DFT results

Ge2SiC (Cm), neutral C vacancy (site 1 of 2), 32-atom cell, from the pure elements | optB86b-vdW (remark: doubtful: it includes the strain energy of another functional's geometry) | defect formation enthalpy ΔH_f: 0.36 eV